| Compound | Space group | Case | Theory | Remark | Result |
|---|---|---|---|---|---|
| TaFeCoPb | F-43m | - | hybrid DFT (HSE06) | - | minimum optical phonon frequency ω_min at the Γ point (imaginary modes negative) 114.4 1/cm |
| V9Ti2Re | Cmmm | under biaxial strain of +1% in the (010) plane | hybrid DFT (HSE06) | - | N(E) within ~0.4 eV of E_F 1.018 states/eV per atom; energy relative to the unstrained structure 2.238 meV atom⁻¹; average in-plane stress (σ_xx + σ_yy)/2 (tensile > 0) 2.118 GPa |
| TiAu4Al | Cmmm | - | HSEsol | without LO-TO splitting | highest optical phonon frequency at Γ 249 1/cm |
| Cd3Sn | P4/mmm | at the lattice parameters of In3Sn | DFT-PBEsol | - | average nearest-neighbour interatomic distance 3.313 Å; average nearest-neighbor distance at the 12-coordinate Cd site 3.316 Å |
| TaPt | P4/nmm | - | DFT (r2SCAN) | - | crystal density 18.69 g/cm^3; average nearest-neighbour interatomic distance 2.691 Å; lattice parameter a 3.344 Å; cell length c 5.975 Å; average nearest-neighbor distance at the 14-coordinate Pt site 2.971 Å |
| Pd2AuCu2 | C2/m | - | DFT (r2SCAN) | - | enthalpy of formation -0.12 eV atom⁻¹ |
| Zr2S3Se | Pm | - | TPSS | - | calculated bandgap 0.74 eV |
| Sr2LuAgF8 | I4/mmm | - | MS0 | - | volume per atom 15.2 Å^3/atom |